First-principles data

Within r²SCAN+rVV10, ordered W0.5Mo0.5Te2 [P-6m2, no. 187] (remark: the crystal is unstable) is found to have an energy released on O2 uptake of 6.25 eV per molecule. Within DFT (r2SCAN), HfVF6 [R-3] is found to have a maximum local moment m_max of 2.26 Bohr magnetons, a magnetization of 0.00 T and a magnetic energy difference ΔE = E_other − E_FM (lowest-energy other order) of -2 meV per magnetic atom. nickel cobalt sulphide [Fd-3m, no. 227] was studied in DFT-PBE, where its mass per unit volume equals 4.97 g/cc, its energy relative to competing phases equals -22 meV atom⁻¹, its atomisation energy per atom equals 4.34 eV atom⁻¹ and its Fermi-level density of states equals 0.46 per eV per atom. HfTeSe [P3m1, no. 156] was studied in r²SCAN+D3, where its cell volume per atom equals 28.1 Å³ per atom.